Simulation summary

When the La-Mg-Fe compound La₃MgFe₈ in No. 160 is calculated with r²SCAN, the volume is 17.1 Å³ per atom.
When the La-Mg-Zn-Ga compound La₂MgZn₃Ga₄ in No. 115 is calculated with r²SCAN, the nearest neighbours (Zn–Ga) is 2.47 Å, the nearest neighbours (Mg–Ga) is 2.66 Å and the nearest neighbours (La–Zn) is 3.28 Å.
When In2Se5 in C2/m is calculated with r2SCAN+rVV10, the hole density of states mass is 1.7 m_e, the effective density of valence states at 300 K is 5.8e+19 per cm³ and the distance to the next valence band is 0.44 eV.
When La₆GeAs₃S₂ in No. 12 is calculated with r2SCAN+rVV10, the elastic constant (C11) is 163 GPa, the elastic constant (C12) is 27.4 GPa, the elastic constant (C13) is 30.3 GPa, the elastic constant (C22) is 125 GPa, the elastic constant (C23) is 64.5 GPa and the elastic constant (C33) is 120 GPa.
We ran r2SCAN shifted to the HSE06 gap on La₉AlGe₃S₂₁ in No. 146 and found that its onset of direct absorption at 1 per μm is 3.22 eV, its theoretical onset above band gap is 0.35 eV, its onset of direct absorption at 10 per μm is 3.69 eV, its direct absorption at 589 nm is 0.00 per μm and its efficiency of an ideal solar cell 0.5 μm thick by direct absorption is 2.6 %.
We ran r2SCAN+U on the thallium nickel titanium oxide Tl₂NiTiO₆ in No. 12 and found that its formation energy is -1.62 eV per atom.
When the barium silver magnesium fluoride BaAg₂MgF₆ in No. 14 is calculated with r²SCAN, the field gradient Vzz (Mg) is -0.95 ×10²¹ V/m², the field gradient's asymmetry (Mg) is 0.52, the quadrupole coupling size (Mg) is 4.58 MHz and the highest NQR line (Mg) is 1.31 MHz.
We ran r²SCAN on TaVGeC in P63mc and found that its mean Bader charge (Ta) is 1.47 e, its mean Bader charge (V) is 1.28 e, its mean Bader charge (Ge) is -0.86 e and its mean Bader charge (C) is -1.89 e.
We ran r²SCAN on Ac2(CN2)NI in Cmmm and found that its field gradient Vzz (C) is -3.96 ×10²¹ V/m², its field gradient's asymmetry (C) is 0.04, its field gradient Vzz (I) is 3.04 ×10²¹ V/m², its field gradient's asymmetry (I) is 0.31, its quadrupole coupling size (I) is 50.6 MHz and its highest NQR line (I) is 14.9 MHz.
We ran r²SCAN on Ca2Ir2Zn3 in C2/m and found that its absorption of a small sphere in water (400 to 700 nm) is 22 μm²/μm³ and its absorption of a small sphere in water (700 to 1350 nm) is 6.1 μm²/μm³.
When the tungsten iron silicide WFe₅Si₄ in No. 123 is calculated with r²SCAN, the log moment slope with log volume is 8.78 and the hydrostatic bulk modulus is 245 GPa.
When the Ta-Pd-Cu compound Ta₃PdCu in No. 107 is calculated with r²SCAN, the unscreened plasma energy of free electrons is 4.45 eV, the least unscreened plasma energy over polarisations is 2.71 eV, the lowest plasmon is 20.32 eV, the sunlight absorbed by an opaque piece is 42 %, the daylight through a 10 nm film is 19 % and the width of hyperbolic range is 0.00 eV.
We ran r²SCAN on the bismuth niobium selenide BiNbSe in No. 12 and found that its elastic constant (C46) is -2.1 GPa.
When the calcium silver zinc chloride CaAgZnCl₅ in No. 15 is calculated with r2SCAN+rVV10, the field gradient Vzz (Zn) is 1.60 ×10²¹ V/m², the field gradient's asymmetry (Zn) is 0.10, the quadrupole coupling size (Zn) is 4.73 MHz and the highest NQR line (Zn) is 1.42 MHz.
When the bismuth manganese oxide Bi₃MnO₆ in No. 36 is calculated with r2SCAN+U shifted to the HSE06 gap, the refractive index at 589 nm (along a) is 2.61, the refractive index at 589 nm (along b) is 2.81 and the refractive index at 589 nm (along c) is 2.78.
When Li2LaInO4 in I-42m is calculated with r²SCAN, the field gradient Vzz (Li) is 0.37 ×10²¹ V/m², the field gradient's asymmetry (Li) is 0.00, the quadrupole coupling size (Li) is 0.354 MHz, the highest NQR line (Li) is 0.177 MHz, the field gradient Vzz (La) is 6.11 ×10²¹ V/m² and the field gradient's asymmetry (La) is 0.00.
We ran r2SCAN+rVV10 on the cesium rubidium thallium bromide Cs₂RbTl₃Br₆ in No. 12 and found that its distance to the next valence band is 0.00 eV.
When MoNi12Cu3 in P4/mmm is calculated with r²SCAN, the field gradient Vzz (Mo) is 1.03 ×10²¹ V/m², the field gradient's asymmetry (Mo) is 0.00, the quadrupole coupling size (Mo) is 0.545 MHz and the highest NQR line (Mo) is 0.164 MHz.
We ran r²SCAN on YScPt4In2 in P-6m2 and found that its interband ε2 (3 eV) is 13 and its interband ε2 (5 eV) is 7.7.
We ran r²SCAN on Pt₈Si₂B in No. 12 and found that its elastic constant (C44) is 31.5 GPa, its elastic constant (C55) is 77.5 GPa, its elastic constant (C66) is 123 GPa, its elastic constant (C15) is -21.0 GPa, its elastic constant (C25) is -54.1 GPa and its elastic constant (C35) is 70.5 GPa.
When the sodium strontium bismuth oxide NaSrBiO₃ in No. 11 is calculated with r²SCAN, the energy above hull is 53 meV/atom, the cohesive energy is 4.23 eV/atom, the density is 6.26 g/cm³ and the formation energy with spin-orbit coupling is -1.880 eV/atom.
We ran r2SCAN shifted to the HSE06 gap on the strontium europium tantalum oxide Sr₂EuTaO₆ in No. 148 and found that its refractive index at long wavelengths is 1.90, its electronic permittivity is 3.61, its refractive index at 589 nm is 1.93, its birefringence at long wavelengths is 0.020, its birefringence at 589 nm is 0.020 and its Abbe number is 37.
We ran r2SCAN shifted to the HSE06 gap on the calcium nickel nitride Ca₂NiN₂ in No. 139 and found that its refractive index at 589 nm (across c) is 2.40 and its refractive index at 589 nm (along c) is 3.11.
When the barium copper gallium phosphide BaCu₅GaP₂ in No. 123 is calculated with r²SCAN, the formation energy is -0.44 eV per atom.